Formula; Symmetry; System; Theory; Remark; Result
dolomite-type CaSnB2O6; -; -; r2SCAN meta-GGA; -; "elongation of the Wulff shape 1; ECS flatness 1.05; fraction of the Wulff shape covered by the predominant {hkl} family 49 %; area-weighted mean surface energy from the Wulff construction 0.96 J m-2; ΔE_f (5 nm particle) -2.545 eV atom⁻¹; Wulff shape sphericity Ψ 0.911"
orthorhombic Si2BP; Pca21; -; HSE06 hybrid DFT; -; computed VBM–CBM gap 0.4 eV
orthorhombic GaCuSeS; I212121; (110) surface plane; HSE06, as a correction to r2SCAN+rVV10; -; "HSE06 depth of the valence band maximum below the vacuum level 5.81 eV; electron affinity (EA) from the HSE06 hybrid functional 4.02 eV"
Ag16Zn8Sn7MoTe8S24; Cm; -; r2SCAN+rVV10; -; heat of formation -0.4 eV atom⁻¹
trigonal NbTa2; P-3m1; -; r2SCAN meta-GGA; -; incompressibility 194 GPa
tetragonal TaHf5Ge4; P4/m; (201) surface plane; r2SCAN meta-GGA; -; specific surface energy 2.0 J m-2
alpha-Zr; P63/mmc; -; r2SCAN meta-GGA; -; average vacancy-set energy 2.31 eV
tetragonal InPt5Si; P4/mmm; (112) surface plane; r2SCAN meta-GGA; -; "oxygen adsorption energy calculated with the r²SCAN functional 0.244 eV; DFT-r2SCAN OOH adsorption energy 3.04 eV; r²SCAN adsorption energy difference ΔE_O − ΔE_OOH -2.80 eV"
CaFe2O4-type Y2SrO4; -; -; r2SCAN meta-GGA; -; heat of formation -3.6 eV atom⁻¹
chalcopyrite MgGeAs2; -; Sb_Ge; r2SCAN, against HSE06's band edges; -; "donor CTL below the CB minimum 0.28 eV; deepest defect level measured from the nearest band edge 0.28 eV"
orthorhombic FeBiBa2S5; Pnma; -; r2SCAN+rVV10; -; "modulus of rigidity 21 GPa; tensile modulus 52 GPa"
hexagonal Al5InCa5; P-6m2; -; r2SCAN meta-GGA; -; atomic volume 25 A^3/atom
monoclinic TaCuO3; C2/m; -; an optimally tuned hybrid (PBE-based); -; "tuned percentage of short-range HF exchange 32.5 %; spread of the WF selected for tuning 0.64 Å²"
Ni20Sn3B6; Fm-3m; -; r2SCAN meta-GGA; -; "density 8.95 g/cm³; ΔE vs. competing phases 11 meV per atom; cohesive energy of the solid 5.08 eV atom⁻¹; density of states at the Fermi level 0.65 per eV per atom"
monoclinic BiBO3; P21/c; (010) surface plane, against: water; HSE06, as a correction to r2SCAN+rVV10; about 1.0 eV less on a face of like energy; "HSE06 depth of the valence band maximum below the vacuum level 6.48 eV; electron affinity (EA) from the HSE06 hybrid functional 2.01 eV"
monoclinic Ti2ScN2; C2/m; -; r2SCAN meta-GGA; -; "modulus of rigidity 132 GPa; tensile modulus 319 GPa"